MN15 predicts that rhombohedral AsSb3Se2Te4 (R3m) has a computed min. direct gap of 1.242 eV.
SevenNet-l3i5 (machine-learned potential) predicts that Mg2SnGeS6 (R3) has a K0 of 67 GPa.
PET-MAD-S 1.6 (machine-learned potential) predicts that tetragonal intermetallic TaAg2Cu3 (P4mm) (under 4 GPa) has a wavenumber of the lowest-lying optical phonon at the Brillouin zone centre (negative if imaginary) of 79.46 1/cm.
MS-B86bl predicts that cubic lithium silver titanium sulfide (LiAg3TiS4) (P-43m) has a cell volume per atom of 23 Å^3/atom.
SevenNet-l3i5 (machine-learned potential) gives monoclinic rubidium potassium thallium chloride (RbK2TlCl4) (P2/m) a K0 of 16 GPa.
DFT-r2SCAN gives trigonal CrTiSi3C5 (P3m1) ((0001) plane strained biaxially by +1%, remaining dimensions unchanged) a max. atomic spin moment ms of 1.963 μ_B, an elastic strain energy of 3.440 meV/atom and a mean in-plane stress (negative in compression) of 4.886 GPa.
PBEsol on HSE06 bands+SOC predicts that trigonal magnesium zinc oxide (MgZnO2) (P3m1) (under uniaxial strain of +1.5% in the [0001] direction) has an electron mobility averaged over all directions at room temperature of 210.5 cm²/Vs, an electron mobility μe in the loading direction at room temperature of 170.8 cm²/Vs and an average μe perpendicular to the stress direction at room temperature of 230.4 cm²/Vs.
r2SCAN-L gives cubic calcium mercury silicide (Ca2HgSi) (Fm-3m) a cell volume per atom of 25 Å^3/atom.
DFT-r2SCAN gives tetragonal intermetallic ScPtCd (I4mm) a computed energy band gap of 0.0 eV.
r2SCAN+D3(BJ) predicts that W4S3Se5 (P3m1) (+1.2% biaxial strain in the (0001) plane) has an elastic strain energy of 4.565 meV/atom and a mean in-plane stress (negative in compression) of 3.064 GPa.
PET-OMat-S (machine-learned potential) gives orthorhombic barium calcium zinc telluride (BaCaZnTe3) (Cmcm) a wavenumber of the lowest-lying optical phonon at the Brillouin zone centre (negative if imaginary) of 24.84 1/cm.
BEEF-vdW predicts that monoclinic CsHS (cesium hydrosulfide) (P21/m) has a computed energy band gap of 3.2 eV.